Calculations on orthorhombic Rh2NiMg3 (Cmmm) with r²SCAN yield a density of states at the Fermi energy of 0.41 per eV per atom.